First-principles data

With PET-OMat-S (machine-learned potential), we obtain for Hf4MoSi3C8 (space group P3m1) a lowest optical-branch frequency at the BZ center (negative for an imaginary mode) of 15.80 cm^-1.